First-principles data

Q: What does PBE+D3(BJ) give for As_S in ordered AlSe0.75S0.25 (P3m1) (dopant: As, 11.1%)?
A: The cell length a is 3.701 Å, the lattice constant c is 16.03 Å, the mean dopant-site bond length (CN = 3) is 2.427 Å and the change in average atomic volume is -0.012 %.